DFT results

We ran SevenNet-0 (machine-learned potential) on Ru2PtCuAl2 (P4mm) (remark: not the ground state) and found that its bulk modulus is 229 GPa.
When Pb3Ge5 (Pmm2) (on the lattice of Sn3Ge5) is calculated with DFT-LDA, the DOS within ~0.2 eV of E_F is 0.159 states/eV per atom.